Simulation summary

PET-OMat-S (machine-learned potential) run on (010) Zn2BaAs2 surface (Pnma), 6.3 Å slab finished: E_surf = 0.5 J/m2
DFT-LDA run on (010) InScN2 surface (Pmmn), 6.8 Å slab finished: E_surf = 1.2 J/m2